DFT results

Crystal	Space group	Case	Method	Calculated energy gap [eV]
Mg₄S₅O₃	R3	-	HSE03	2.97
ordered Cd₀.₅Zn₀.₅Se₀.₅Te₀.₅	R3m	+1.6% (101̄0) biaxial strain	HSE06	1.44
MgZn3Se4	P-43m	-	HSE06	2.60
thallium(I) nitrate	R3m	lattice parameters set to KNO₃ values	rMS-RPBEl	3.36